Calculated properties

[r2SCAN] hcp Ru (20-21)[1-210] symmetric tilt grain boundary containing C, lowest-energy site, one solute atom per 0.72 nm²: smallest C-Ru spacing around the C solute = 2.05 Å, Bader charge of the C solute = -0.86 e, V_Voronoi of the C solute = 8.8 Å3